## ZrMoGe2Si2 in Amm2
PET-OMAD-S (machine-learned potential) results
Debye temperature derived from elastic moduli: 469.7 K

## GaAlS3 in Cc
PET-OMat-S (machine-learned potential) results
Debye temperature derived from elastic moduli: 326.3 K

## InGaSb2 in P-4m2, 3/3 superlattice
PET-OMat-S (machine-learned potential) results
Debye temperature derived from elastic moduli: 207.6 K

## TaNbC2 in Pmm2
MACE-MPA-0 (machine-learned potential) results
Debye temperature derived from elastic moduli: 426.1 K

## Sc2TaNbRu4 in P4/nmm, 2/2 superlattice
DFT-PBEsol results
Debye temperature derived from elastic moduli: 425.1 K

## Hf2SnSiO8 in P-1, 1 + 1 superlattice
SevenNet-l3i5+D3(BJ) (machine-learned potential) results
Debye temperature derived from elastic moduli: 544.2 K

## Al2AsP in R3m, 1/1 superlattice
SevenNet-0 (machine-learned potential) results
Debye temperature derived from elastic moduli: 411.8 K

## CuIr in P4/nmm, 2/2 superlattice
DFT-PBE results
Debye temperature derived from elastic moduli: 355.0 K

## TaNbPSbS2 in Cm, 1/1 superlattice
PET-OMAD-S (machine-learned potential) results
Debye temperature derived from elastic moduli: 334.1 K

## Mg2TeSe in P4/mmm, 1/1 superlattice
DFT-PBE results
Debye temperature derived from elastic moduli: 320.9 K

## YTaGe2 in Pmc21
MACE-MPA-0 (machine-learned potential) results
Debye temperature derived from elastic moduli: 328.2 K

## PdPtAs4 in P-1, 1 + 1 superlattice
MACE-MPA-0 (machine-learned potential) results
Debye temperature derived from elastic moduli: 284.8 K